Simulation summary

Q: What does r2SCAN+U give for Zn2MnTa2O8 in C2/c?
A: The calculated least direct gap is 3.26 eV and the calculated band gap with spin-orbit coupling is 3.21 eV.

Task: estimate the hybrid DFT (HSE06) result for orthorhombic Cd2SnO4.
Answer: calculated least direct gap 2.12 eV, density 7.63 g/cm³ and energy above competing phases 21 meV/atom

Q: What does r2SCAN+rVV10 give for InSnBr3(11-20) surface in R3c, rhombohedral?
A: The surface energy is 0.17 J/m2.

Task: estimate the HSEsol result for AgHg2AlTe4 in I-42m, tetragonal.
Answer: volume 31.8 Å³/atom